DFT results

Task: estimate the r²SCAN+rVV10 result for HI adsorbed on amorphous SiO2 with 4.1 OH per nm² (coverage 0.69 per nm², intact) (remark: this method missed its lab check; one small patch, and a learned potential made the glass; the surface is metastable, as it has a lower form).
Answer: adsorption energy (negative if bound) -0.43 eV

Q: What does HSE06 ΔSCF give for an O atom (bonded to 2 Si at 1.67 to 1.68 Å and 1 Na at 2.56 Å; bonded to the added Na; 4.1 Å into the amorphous SiO2 from the interface) at interstitial Na (charge +1; 2.9 Å into the amorphous SiO2 from the interface) in a stack of SiO2 with an underlying Si3N4 layer (remark: atoms' shifts narrowly missed their lab check; one small model of the interface)?
A: The E_B(O 1s, with defect) − E_B(O 1s, same atom without defect) is 1.06 eV.

Task: estimate the r²SCAN ΔSCF on r²SCAN+rVV10 geometries result for a surface Ru atom (bonded to 9 Ru, and to Si of the adsorbate; level with the adsorbate-free surface's top heavy atom; one of 3 alike) beside intact adsorbed SiF2 on adsorbate-free Ru (0001) facet (coverage 0.99 × 10¹⁴ cm⁻²) (remark: its lab check passed, but had no case like this).
Answer: BE(Ru 3d5/2) relative to the Fermi edge with single-line experimental calibration 279.58 eV, Ru 3d5/2 core-level shift with respect to the substrate line -0.41 eV, initial-state contribution to the Ru 3d5/2 core-level shift relative to the substrate peak -0.42 eV and final-state relaxation term in BE(Ru 3d5/2) − BE(substrate Ru 3d5/2) 0.01 eV

Task: estimate the LAK on r²SCAN geometries result for a Zn atom (bonded to 4 O at 1.90 to 2.07 Å) in reduced-density amorphous InGaZnO4 (ρ = 5.24 g cm⁻³) (pristine, quenched model 4) (remark: such values missed their lab check; a learned potential made the glass).
Answer: C_Q (e²qQ/h) of ⁶⁷Zn 16.2 MHz